| Crystal | Case | Method | Remark | Result |
|---|---|---|---|---|
| (10-15) twin boundary of MoP in its WC-type structure | - | DFT (PBEsol) | not checked against measurements; a lower structure may exist | work of separation 3.88 J/m² |
| the Σ13 (431)[-111] symmetric tilt grain boundary in CsCl-type IrAl | - | r2SCAN meta-GGA | not checked against measurements | work of separation 3.13 J/m² |
| Σ21 (4-21)[11-2] symmetric tilt grain boundary in rock-salt MgO | - | r2SCAN meta-GGA | not checked against measurements | work of separation 2.27 J/m² |
| Σ3 [1-10] (55-1)/(117) asymmetrical tilt grain boundary in diamond-structure germanium | - | DFT (PBEsol) | not checked against measurements; may not be converged; may depend on the cell's size | work of separation 1.77 J/m² |
| the Σ11 (110) twist grain boundary in bcc Ta | - | r2SCAN meta-GGA | not checked against measurements; the work of separation may be too high | work of separation 4.43 J/m² |
| metal-to-metal interface of fcc Ir(111) with an interfacial N dose of 12.1 × 10¹⁴ at/cm² | bottom-up layer sequence, 0° between close-packed rows, leads aligned with one another | DFT (PBEsol) | the same calculation in r2SCAN missed its lab check; an idealized interface | work of separation (at the weakest cut) 2.23 J/m² |
| Sigma 17 (410)[001] symmetric tilt CSL boundary in niobium (BCC) | - | r2SCAN meta-GGA | not checked against measurements; the work of separation may be too high; may not be converged; may depend on the cell's size | work of separation 3.78 J/m² |
| Σ31 (651)[-111] symmetric tilt grain boundary in fcc Rh | - | RPBE | not checked against measurements | work of separation 3.10 J/m² |
| bcc Mo(110)/O (28.5 atoms/nm²)/bcc Mo(110) interface | stacking from bottom to top, close-packed rows parallel | r2SCAN meta-GGA | this method missed its lab check; an idealized interface; the parted faces rebuild; a lower structure may exist | work of separation (at the weakest cut) 1.15 J/m² |
| (301)[010] symmetric tilt grain boundary in θ-CuAl2 | - | r2SCAN meta-GGA | not checked against measurements | work of separation 2.32 J/m² |
| (123) twin boundary in C54-phase TiSi₂ | axis convention a < b < c (shortest to longest) | DFT (PBEsol) | not checked against measurements; a lower structure may exist | work of separation 2.97 J/m² |
| the Σ5 (310)[001] symmetric tilt grain boundary in diamond-cubic Si | - | r2SCAN meta-GGA | not checked against measurements | work of separation 2.89 J/m² |
| Σ11 (113)[1-10] symmetric tilt grain boundary in fluorite CoSi2 | - | RPBE | not checked against measurements; may include another fault beside the boundary; a lower structure may exist | work of separation 2.60 J/m² |
| (-111)-oriented twin boundary within monoclinic HfO₂ | - | HSE06 hybrid DFT | not checked against measurements | work of separation 1.32 J/m² |
| (02-21) twin boundary in corundum Al2O3 | - | r2SCAN meta-GGA | not checked against measurements | work of separation 2.89 J/m² |
| the Σ89 (850)[001] symmetric tilt grain boundary in fcc Al | - | r2SCAN meta-GGA | not checked against measurements | work of separation 1.70 J/m² |
| Σ13 (31-40) twin boundary in WC-type TaN | - | r2SCAN meta-GGA | not checked against measurements; a lower structure may exist | work of separation 4.46 J/m² |
| Σ25 (710)[001] symmetric tilt grain boundary in β-Sn | - | RPBE | not checked against measurements; a lower structure may exist; the cut leaves faces that lie above the crystal's plain ones; may depend on the cell's size; the boundary is a wide layer | work of separation 0.48 J/m² |
| metal-to-metal interface of fcc Cu(111) with an interfacial O dose of 3 × 10¹⁴ at/cm² | from the lower lead upward, close-packed rows aligned, the leads mutually twinned | RPBE | the same calculation in r2SCAN missed its lab check; an idealized interface | work of separation (at the weakest cut) 1.66 J/m² |
| (305)[010] symmetric tilt boundary of C11b-MoSi₂ | - | RPBE | not checked against measurements; a lower structure may exist | work of separation 2.78 J/m² |
| (10-12)/(10-12) symmetric tilt interface with common [1-210] axis between two grains of hcp Ti | - | DFT (PBEsol) | not checked against measurements | work of separation 4.10 J/m² |
| the Os2Al3-type Ru2Al3(110) / 3.2 O atoms per nm² / Os2Al3-type Ru2Al3(110) junction | listed from the bottom up, close-packed rows parallel | r2SCAN meta-GGA | this method missed its lab check; an idealized interface | work of separation (at the weakest cut) 3.35 J/m² |
| CsCl-type RhAl(110) / 8 N atoms nm⁻² / CsCl-type RhAl(110) | stacking from bottom to top, close-packed rows parallel | r2SCAN meta-GGA | this method missed its lab check; an idealized interface | work of separation (at the weakest cut) 2.52 J/m² |
| (11-21)/(11-21) symmetric tilt interface with common [1-100] axis between two grains of hcp Zr | - | DFT (PBEsol) | not checked against measurements | work of separation 3.59 J/m² |
| (30-32)[1-210] symmetric tilt grain boundary in AlB2-type TiB2 | - | DFT (PBEsol) | not checked against measurements; the cut leaves faces that lie above the crystal's plain ones | work of separation 7.07 J/m² |
| Σ75 (7-51)[11-2] symmetric tilt grain boundary in rock-salt HfN | - | DFT (PBEsol) | not checked against measurements | work of separation 3.28 J/m² |
| (001)-oriented CoSi–O–CoSi sandwich with B20-structure leads and 28.6 interlayer atoms per nm² | stacking from bottom to top, close-packed rows parallel | DFT (PBEsol) | the same calculation in r2SCAN missed its lab check; an idealized interface; the parted faces rebuild; a lower structure may exist | work of separation (at the weakest cut) 0.84 J/m² |
| (-201)-oriented twin boundary within monoclinic ZrO₂ | - | HSE06 hybrid DFT | not checked against measurements | work of separation 1.66 J/m² |
| the MnP-type PtSi(010) / 7.5 F atoms per nm² / MnP-type PtSi(010) junction | listed from the bottom up, close-packed rows parallel | DFT (PBEsol) | the same calculation in r2SCAN missed its lab check; an idealized interface; the parted faces rebuild | work of separation (at the weakest cut) 0.80 J/m² |
| bcc W(110)/C (3.5 atoms/nm²)/bcc W(110) interface | stacking from bottom to top, close-packed rows parallel | r2SCAN meta-GGA | this method missed its lab check; an idealized interface | work of separation (at the weakest cut) 6.05 J/m² |
| FeB-type TiSi(010) / 7.7 F atoms nm⁻² / FeB-type TiSi(010) | stacking from bottom to top, close-packed rows parallel | r2SCAN meta-GGA | this method missed its lab check; an idealized interface; it has moments that may be an artifact | work of separation (at the weakest cut) 1.28 J/m² |
| the hcp Ru(10-10) / 6.9 C atoms per nm² / hcp Ru(10-10) junction | listed from the bottom up, close-packed rows parallel | r2SCAN meta-GGA | this method missed its lab check; an idealized interface; it has moments that may be an artifact | work of separation (at the weakest cut) 5.03 J/m² |